Fe-Ir-Al compound FeIr<sub>2</sub>Al<sub>3</sub> [P4/mmm]
functional: MACE-MPA-0 (machine-learned potential)
compression modulus: 231 GPa

ordered Hf<sub>0.25</sub>Zr<sub>0.75</sub>P [P3m1]
functional: MS0
DOS within ~0.4 eV of E<sub>F</sub>: 0.291 states/eV per atom

FeSi-type PtAl
functional: DFT (PBEsol)
cell volume per atom: 14.4 A^3/atom

Sc-Cu-Au-In compound Sc<sub>2</sub>Cu<sub>11</sub>AuIn<sub>2</sub> [I4/mmm]
functional: r2SCAN meta-GGA
remark: doubtful: it includes the strain energy of another functional's geometry
E<sub>form</sub>: -0.09 eV/atom

ScTaO<sub>4</sub> (scandium tantalum oxide) [Cmmm], [010] axis strained uniaxially by -1%
functional: DFT (PBEsol)
ε<sub>s</sub>: 84.3

SrNiSO<sub>6</sub> [P312]
functional: MS1
effective mass of electrons: 2.83 m_e

Cu<sub>3</sub>P (copper phosphide) [Pm-3m]
functional: DFT (PBEsol)
remark: doubtful: the cell is unstable against strain in DFT
elastic stiffness coefficient c<sub>11</sub>: 195.6 GPa
elastic stiffness coefficient c<sub>12</sub>: 10.92 GPa
elastic stiffness coefficient c<sub>44</sub>: -5.47 GPa

CS2 [Pa-3]
functional: DD-RSH-CAM
calculated direct gap E<sub>g</sub>,dir: 6.289 eV

Nb-Zn compound Nb<sub>4</sub>Zn<sub>3</sub> [P6/mmm]
functional: DFT-LDA
elastic stiffness coefficient c<sub>33</sub>: 361.4 GPa
elastic stiffness coefficient c<sub>44</sub>: 88.54 GPa
ν<sub>H</sub>: 0.267
polycrystalline longitudinal sound velocity: 6.127 km s⁻¹
polycrystalline transverse sound velocity: 3.454 km s⁻¹
Θ<sub>D</sub> (elastic): 460.0 K

Ti6RhCu [Cmmm]
functional: r2SCAN meta-GGA
mass density: 5.961 g/cm³
mean nearest-neighbor separation: 2.706 angstrom

Pd2AuCuSn4 [P-3m1]
functional: r2SCAN meta-GGA
lattice parameter a: 4.139 angstrom
cell length c: 10.95 angstrom
mass density: 9.689 g/cm³
mean nearest-neighbor separation: 2.700 angstrom

NaTaF<sub>6</sub> (sodium tantalum fluoride) [P4<sub>2</sub>/mcm], +2.25% [001]/[110] shear strain
functional: HSE06+BSE
lowest direct exciton binding energy: 3.895 eV
excitation energy of the lowest-lying bright excitonic state: 5.821 eV
RI at 589 nm (incl. excitons): 1.528

V2Ti2O7 [Fd-3m]
functional: r2SCAN meta-GGA
directional harmonic mean hole mass ⟨1/m<sub>h</sub>*⟩⁻¹: 2.761 m_e

CaIrAu [Imma]
functional: r2SCAN meta-GGA
DOS within ~0.2 eV of E<sub>F</sub>: 0.741 states/eV per atom

GeC [P3m1], on the lattice of SiC
functional: r²SCAN+D3(BJ)
calculated E<sub>gap</sub>: 2.26 eV

Ag5F4I [I4/m]
functional: r2SCAN meta-GGA
effective mass of electrons: 0.31 m_e

InAl<sub>3</sub>N<sub>3</sub>As [Cm]
functional: r2SCAN meta-GGA
cell volume per atom: 16.4 A^3/atom

Mg2ZrPbO6 [R3], on the lattice of Mg2ZrSnO6
functional: DFT (PBEsol)
compression modulus: 163 GPa

Ca<sub>2</sub>SF<sub>2</sub> [P-3m1]
functional: DFT (PBEsol)
compression modulus: 73 GPa

CdTe (cadmium telluride) [R-3m]
functional: DFT-LDA
calculated E<sub>gap</sub>: 0.35 eV
experimental value: CdTe (zincblende, F-43m): band gap 1.56 eV (300 K)

Ag-Sn compound AgSn<sub>4</sub> [Ccce]
functional: HSE06 hybrid DFT
min. optical phonon freq. at Γ (imag. as negative): 15.10 cm⁻¹

Zr2AgAuCd4 [Amm2]
functional: DFT (PBEsol)
calculated E<sub>gap</sub>: 0.00 eV

ZnTe [F-43m], +3.38% shear strain between [110] and [001]
functional: PBEsol+D3(BJ)
directional harmonic mean hole mass ⟨1/m<sub>h</sub>*⟩⁻¹: 0.204 m_e
strain energy: 3.227 meV per atom
shear stress σ<sub>s</sub>: 1.142 GPa
experimental value: unstrained ZnTe (zincblende, F-43m): hole mass 0.6 m_e

TlInSe (thallium indium selenide) [C2/m], (001) in-plane biaxial strain of +1.5%
functional: DFT (PBEsol)
DOS within ~0.2 eV of E<sub>F</sub>: 0.247 states/eV per atom
strain energy: 0.737 meV per atom
mean biaxial stress (tension positive): 0.357 GPa